First-principles data

1. La8PtSe4S3 (R-3m): r2SCAN+rVV10 calculated SOC-corrected band gap 0.00 eV